DFT results

Task: estimate the BEEF-vdW result for La3Ge (space group I4/mmm) (on the lattice of La3Sn).
Answer: density of states N(E) averaged over approximately E_F ± 0.2 eV 1.422 states/eV per atom and average band velocity magnitude at E_F 3.297 10⁵ m/s

Q: What does PBEsol give for the gold arsenide AuAs (space group Cmcm, orthorhombic) (on the lattice of AuSb)?
A: The mean nearest-neighbour distance is 2.614 angstrom and the ⟨d⟩ from the As site to its 5 NNs is 2.739 angstrom.

Task: estimate the PBEsol result for the Sr-Y-Zn compound SrYZn (space group I4/mmm, tetragonal).
Answer: wavenumber of the lowest-lying optical phonon at the Brillouin zone centre (negative if imaginary) 61.80 cm^-1

Task: estimate the HSE06 result for InAu2Al (space group P4/mmm) (remark: doubtful: the cell is unstable against strain in DFT).
Answer: stiffness matrix element C11 71.83 GPa, stiffness matrix element C12 93.12 GPa, stiffness matrix element C13 68.93 GPa, stiffness matrix element C33 74.05 GPa and stiffness matrix element C44 -37.81 GPa

Task: estimate the TM result for the calcium molybdenum oxide CaMo2O5 (space group P2_1/m, monoclinic) (-1.5% biaxial strain in the (100) plane).
Answer: density of states N(E) averaged over approximately E_F ± 0.4 eV 0.412 states/eV per atom

Q: What does MACE-MPA-0 (machine-learned potential) give for ordered LiBa0.5Ca0.5Sb0.25As0.75 (space group Cm, monoclinic)?
A: The bulk modulus B_0 is 38 GPa.

Q: What does optB88-vdW give for InMg5 (space group P4/mmm)?
A: The density of states N(E) averaged over approximately E_F ± 0.2 eV is 0.430 states/eV per atom.

Task: estimate the PBEsol result for the Ta-Mo-Ga compound Ta2MoGa (space group P4/mmm, tetragonal) (remark: without LO-TO splitting).
Answer: highest Γ-point phonon frequency 244 cm^-1

Task: estimate the LDA result for Re3S5Te (space group Cm, monoclinic).
Answer: density of states N(E) averaged over approximately E_F ± 0.2 eV 0.650 states/eV per atom

Task: estimate the PET-OMAD-S (machine-learned potential) result for SrLaAgSSe2 (space group Cmcm, orthorhombic).
Answer: ΔE_f -1.6 eV/atom

Q: What does r²SCAN+D3(BJ) give for Nb3SeS8 (space group C2/m)?
A: The average distance between Se and its 2 nearest neighbours is 2.431 angstrom and the average distance between Nb and its 2 nearest neighbours is 2.444 angstrom.

Q: What does r2SCAN give for the silver antimonide Ag2Sb (space group Fm-3m, cubic)?
A: The ρ is 8.030 g/cm3, the mean nearest-neighbour distance is 2.830 angstrom, the a-axis lattice constant is 6.536 angstrom and the ⟨d⟩ from the Ag site to its 4 NNs is 2.830 angstrom.

Task: estimate the DD-RSH-CAM result for the strontium bismuth zirconium oxide SrBi2ZrO6 (space group R-3, rhombohedral) (on the lattice of CaBi2ZrO6).
Answer: calculated electronic band gap 4.3 eV

Task: estimate the SevenNet-0 (machine-learned potential) result for Li3AgSi2O6 (space group P2_1, monoclinic).
Answer: G_VRH 28.80 GPa, VRH Young's modulus 75.58 GPa, Poisson's ratio ν_H in the Hill approximation 0.312, longitudinal sound velocity v_l (polycrystalline) 5.554 km/s, speed of sound (shear waves, polycrystal) 2.903 km/s and Debye temperature derived from elastic moduli 430.0 K

As measured, Cu2In (η, P63/mmc) has a formation enthalpy of -24 kJ/mol.
Q: What does r2SCAN give for the Cu-In compound Cu2In (space group Cmcm, orthorhombic)?
A: The ΔE_f is 0.0 eV/atom.

Q: What does vdW-DF2 give for Cs3RbCu2P2 (space group Pm)?
A: The direction-averaged hole mass m_h (harmonic mean) is 0.965 m0.

Q: What does PBEsol give for NaSc2BiO6 (space group R3) (at 8 GPa)?
A: The wavenumber of the lowest-lying optical phonon at the Brillouin zone centre (negative if imaginary) is 156.6 cm^-1, the average high-frequency dielectric constant is 4.976, the directionally averaged long-wavelength refractive index is 2.231 and the extraordinary minus ordinary refractive index is -0.094.

Task: estimate the SevenNet-0 (machine-learned potential) result for Cu2CdTiSTe3 (space group Cm).
Answer: bulk modulus B_0 44 GPa

Q: What does r2SCAN give for ordered MgS0.5Se0.5 (space group P-4m2, tetragonal) (+2.4% uniaxial strain along [001])?
A: The ΔE vs. the undeformed cell is 1.360 meV per atom and the uniaxial stress (tension positive) is 0.796 GPa.

Task: estimate the rev-vdW-DF2 result for ordered Mo0.375W0.625 (space group I-4m2, tetragonal) (on the lattice of Nb3W5).
Answer: density of states N(E) averaged over approximately E_F ± 0.2 eV 0.536 states/eV per atom

Q: What does revTPSS give for the hafnium nickel silicide HfNi2Si2 (space group I4/mmm, tetragonal) (-2% uniaxial strain along [001])?
A: The volume per atom is 13 Å³ per atom.

Task: estimate the PBEsol result for BaRhPO6 (space group P312, trigonal) (remark: without LO-TO splitting).
Answer: highest Γ-point phonon frequency 731 cm^-1

Task: estimate the HISS result for the ruthenium platinum oxide RuPtO4 (space group Cmmm, orthorhombic) (-1.2% biaxial strain in the (001) plane) (remark: doubtful: the run may have ended in a false, metastable or unconverged electronic or spin state).
Answer: calculated electronic band gap 0.5 eV

Task: estimate the revTPSS result for Mg3HfTi2Ir3Ga3 (space group Imm2) (remark: doubtful: it includes the strain energy of another functional's geometry).
Answer: ΔE_f -0.6 eV/atom